DFT-r2SCAN gives Sr₂HgB₂O₆ (space group #166) (-3% (0001) biaxial strain, out-of-plane dimension fixed) a strain energy of 25.01 meV/atom and a half-trace of the in-plane stress tensor (compression negative) of -10.44 GPa.
PET-OMAD-S+D3(BJ) (machine-learned potential) gives ordered W₀.₂₅Mo₀.₇₅SSe (space group #156) (+5.4% [112̄0]/[11̄00] shear strain) a strain energy of 12.97 meV/atom and a shearing stress of 4.447 GPa.
DFT-PBE gives ordered Zr₀.₂₅Ti₀.₇₅O₂ (space group #8) (biaxially strained by +2.4% in the (100) plane) a strain energy of 10.34 meV/atom and a half-trace of the in-plane stress tensor (compression negative) of 5.131 GPa.
MACE-MPA-0 (machine-learned potential) gives ordered AlAs₀.₅P₀.₅ (space group #115) (uniaxial [110] strain of -1%) a strain energy of 0.471 meV/atom and a σ (uniaxial, tension positive) of -0.680 GPa.